Simulation summary

At the RPBE ΔSCF on r²SCAN+rVV10 geometries level, a C atom (in CH3; bonded to 3 H, and to Ti of the surface) of the adsorbed product of the step AlMe2Cl → AlMeCl* + Me* on bare TiN(100) (coverage 0.86 per nm²) (remark: its lab check passed, but had no case like this; the program warned about the relaxation's electronic state; the product may have lower forms) shows a C 1s BE (vs. EF, one-point calibration to experiment) of 282.93 eV.

According to PBEsol ΔSCF on r²SCAN+rVV10 geometries, a C atom (in C6H18SbSi2Zn; bonded to 3 H and Si; one of 6 alike) of the adsorbed product of the step O-ZnCl* + Sb(SiMe3)3 → O-Zn(Sb(SiMe3)2)* + SiMe3Cl (earlier: ZnCl2 binds at O-H and loses Cl as HCl) on α-cristobalite SiO2(101) with 4.9 single silanols per nm² (coverage 0.61 per nm²) (remark: its lab check passed, but had no case like this; the product may have lower forms; less sure, as electrons probably drifted into a level that the hole pulls down) has a C 1s binding energy (referenced to the vacuum level of the adsorbate-free surface, calibrated to one measured line) of 289.68 eV.